Simulation summary

crystal  symmetry  system  functional  work function φ [eV]  experiment
NbMoSi4P8(001) slab  Pm  -  r2SCAN+D4  5.60  -
La4PtCTe2(01-15) slab  R-3m  -  DFT (r2SCAN)  3.06  -
rock-salt InTe(100) slab  -  -  DFT (r2SCAN)  4.46  -
Ta4NbRe3(103) slab  P4/mmm  -  DFT (PBEsol)  4.47  -
Ba2SnSbO6(210) slab  Fm-3m  -  DFT (r2SCAN)  2.50  -
HfTaWSb(010) slab  Cmcm  -  r2SCAN+rVV10  3.60  -
Nd2CoGe2  C2/m  (20-1) surface  DFT (r2SCAN)  2.53  -
Sc2VC2(10-12) slab  P-3m1  -  DFT (r2SCAN)  3.20  -
Ac5Pb3Ge(10-11) slab  P63/mcm  -  DFT (r2SCAN)  2.98  -
LaRhC(001) slab  P42/mmc  -  DFT (r2SCAN)  1.53  -
CsBa2Ir(001) slab  Cmcm  -  r2SCAN+rVV10  2.26  -
Mo3S3Br(2-1-13) slab  R-3  -  r2SCAN+rVV10  5.05  -
Zr3NbN2(010) slab  Amm2  -  DFT (PBEsol)  3.45  -
ordered Sn0.5Ge0.5Te(0001) slab  R-3m  -  DFT (r2SCAN)  4.58  -
YMg3Rh(001) slab  P21/m  -  DFT (r2SCAN)  3.75  -
In3S4(40-1) slab  C2/m  -  DFT (r2SCAN)  4.18  -
Tc5Si3(211) slab  I4/mcm  -  DFT (r2SCAN)  4.74  -
W2Be2C3(0001) slab  P63/mmc  -  DFT (r2SCAN)  3.43  -
NiIrSi(112) slab  Pnma  spin polarization neglected  DFT (r2SCAN)  5.02  -
In2Te(01-11) slab  P-3m1  -  r2SCAN+rVV10  3.79  -
TbScSe2(31-1) slab  C2/m  -  DFT (r2SCAN)  2.55  -
WOs(111) slab  Pmma  -  DFT (r2SCAN)  4.94  -
PtHg(111) slab  P4/mmm  -  DFT (r2SCAN)  4.49  -
LuS2(110) slab  P4/nmm  -  r2SCAN+rVV10  4.18  -
Ni5Be4Si2(11-20) slab  P-3m1  spin polarization neglected  DFT (r2SCAN)  5.09  -
hexagonal U2Mo(11-22) slab  -  -  r2SCAN+rVV10  3.69  -
ordered Ta0.5Nb0.5Re(331) slab  Fm-3m  -  DFT (r2SCAN)  4.30  -
ZrTa3S8(100) slab  Pmma  -  r2SCAN+rVV10  6.18  -
Co7Pt6(11-20) slab  R-3m  -  DFT (r2SCAN)  4.65  -
Tm2BiO2(101) slab  I4/mmm  -  DFT (r2SCAN)  4.02  -
hexagonal C40 TiSi2(22-43) slab  -  -  DFT (r2SCAN)  4.15  TiSi2 (Fddd): work function = 4 eV
CoNiBe2(211) slab  I4/mmm  spin polarization neglected  DFT (r2SCAN)  4.41  -